Calculated properties

Crystal & System & Theory & Remark & Bader charge of the attacked Zn [e] & Bader charge of the leaving O [e] & Bader charge of the molecule's O [e] & Bader charge of the transferred H [e] \\
\hline
amorphous InGaZnO4 & reaction Zn-O + H2O → Zn-OH + H-O of one molecule with one Zn-O bond, at one 1.89 Å bond picked as typical, with the attacked Zn bonded to 4 O, and the leaving O to 2 Ga and 1 Zn at angles of 114° and 128° to the bond, at the transition state & r2SCAN+rVV10 & a learned potential made the glass; other bonds change too; the attacked bond doesn't fully break & 1.27 & -1.28 & -1.27 & 0.62 \\